| formula | space group | case | theory | remark | result |
|---|---|---|---|---|---|
| AgAl3As2Te2 | P-4m2 | Sr on Ag's site, in the growth that favours it most | r2SCAN+rVV10 with HSE06 band edges | - | defect formation energy of the +1 charge state for E_F at the valence band edge 1.31 eV; defect formation energy of the 0 charge state for E_F at the valence band edge 2.79 eV |
| wurtsalt ZnZrN2 | - | point defect Li_Zn | HSE06 hybrid DFT | - | (-1/0) acceptor level above the valence band 0.00 eV; (-1/0) acceptor level below the conduction band 3.21 eV |
| Sr3Mg4In4 | Immm | (001) surface, ending in Sr over 2 Mg and, on the other side, ending in SrIn2 over Sr | r2SCAN meta-GGA | - | average surface energy 0.72 J/m^2; mean direction-averaged surface stress (tensile positive) 0.2 N/m |
| Zr(Se0.9695O0.0305)2 | P-3m1, No. 164 | chemically disordered alloy | r2SCAN+rVV10 | The cell didn't keep the structure that is given, since its atoms moved up to 0.9 Å from their sites, so its values are those of a distorted form | mixing energy per atom (ΔE_mix) 6.3 meV atom⁻¹; interaction parameter Ω 0.320 eV per shared site; calculated density 5.34 g/cc; deviation from Vegard's law, (V − V_Vegard)/V_Vegard 1.0 % |
| Mg-W-Ru compound MgWRu2 | Fm-3m, No. 225 | (100) surface plane, top layer a half layer of Ru, then MgW | r2SCAN meta-GGA | - | half the trace of the surface stress tensor (tensile positive) 1.9 N/m |
| La-Pd-In compound LaPd4In2 | I4/mmm, No. 139 | (001) surface plane, top layer a half layer of In, then LaPd4 | r2SCAN meta-GGA | - | surface energy 1.15 J/m^2 |
| CuFeO(PO4) | Pnma, No. 62 | (001) surface plane, top layer 2 O, then Fe | r2SCAN+U | - | on-site magnetic moment μ of the outermost Fe atoms 3.72 μ_B; on-site magnetic moment μ of the outermost Cu atoms 0.64 μ_B |
| Na4HgP2 | R-3m | Mg on Na's site, site 6c at 0 0 0.21, in the growth that favours it most | r2SCAN+rVV10 with HSE06 band edges | further charges may be stable | defect formation energy of the +1 charge state for E_F at the valence band edge 0.12 eV |
| β-Si3N4 | P63/m, No. 176 | V_Si–O_i center | HSE06 hybrid DFT | v_Si–O_i(-4) may not be converged; v_Si–O_i can rearrange into a lower defect | total magnetization for charge state q = -4 0 μ_B |
| MgGaO(BO3) | Pnma | (001) surface, ending in half a plane of O over Ga, from the bulk band edges | HSE06 hybrid DFT | - | valence band maximum below the vacuum level 8.80 eV |
| In3GaN4 | Cm | interstitial N | r2SCAN with HSE06 band edges | further charges may be stable | no. of unpaired electrons for defect charge +2 1 |
| CuCo4GaS8 | F-43m | (110) surface, ending in half a plane of S over CuCo2GaS4 | r2SCAN meta-GGA | - | work function Φ 5.58 eV |
| Na3AsS3 | P213, No. 198 | point defect V_As, defect formation energy minimized over growth conditions | r2SCAN with HSE06 band edges | further charges may be stable | defect formation energy of the +1 charge state for E_F at the valence band edge -0.33 eV; defect formation energy of the 0 charge state for E_F at the valence band edge 1.54 eV; defect formation energy of the -1 charge state for E_F at the valence band edge 2.95 eV; defect formation energy of the -2 charge state for E_F at the valence band edge 4.64 eV; defect formation energy of the -3 charge state for E_F at the valence band edge 7.18 eV |
| kyawthuite (BiSbO4) | - | point defect Cr_Sb | r2SCAN with HSE06 band edges | - | full width at half maximum of the emission band at 300 K for hole capture at charge -2 0.54 eV |
| cadmium zinc telluride Cd7ZnTe8 | F-43m, No. 216 | (100) surface plane, top layer a half layer of Cd, then 4 Te | r2SCAN+rVV10 | - | half the trace of the surface stress tensor (tensile positive) 0.1 N/m |
| Al7BN8 | Cm | Zr on Al's site, site 4b at 0.34 0.24 0.17 | HSE06 hybrid DFT | further charges may be stable | ZPL energy for hole capture by the 0 charge state 3.67 eV; reorganization energy for hole capture by the q = 0 defect 0.95 eV; mean phonon energy E_ph for capture of a hole by the 0 charge state 86 meV; lower-bound Huang-Rhys factor for capture of a hole by the defect with charge 0 11.0; classical barrier height E_b for nonradiative h⁺ capture at q = 0 1.96 eV; emission peak energy for radiative hole capture in charge state 0 2.72 eV |